monoclinic Ba6Se3Te2S (space group #12) was studied in WC (remark: doubtful: it includes the strain energy of another functional's geometry), where its enthalpy of mixing ΔH_mix from the P4/mmm end members Ba2SeTe and Ba2SeS equals -1.377 meV/atom.